Simulation summary

With r2SCAN, we obtain for a sheet of HfPtSe2Te2 (remark: doubtful) an E_vac − E_CBM of 4.71 eV.